Simulation summary

first transition state in the aqueous cleavage of the Ti-N bond of Ti(OH)3-NHTi(OH)3 (a cluster model of the oxidised surface of a nitride of Ti) by HF2⁻, 3 further explicit waters, etchant at 1 mol/L, a path on which the metal first binds the new group; at this point: Ti-F forms; ωB97M-V/SMD//B3LYP-D4; Ti(central)–N(leaving) Wiberg index 0.51; Wiberg bond index of the forming Ti–F bond 0.16